Calculated properties

GGA-PBE run on NiTaTe2 (Pmna) finished: atomic volume = 24.6 Å^3/atom
HSE run on NaBiO2 (Cc) finished: calculated energy gap = 2.24 eV